dissociation AlH(Me-amd)* → AlH* + Me-amd* on the Ni(111) surface, Me-amd: N,N'-dimethylacetamidinate; r2SCAN+rVV10//rev-vdW-DF2 (remark: this method puts whole depositions too far uphill); energy change of the surface reaction, each species adsorbed on its own: 0.17 eV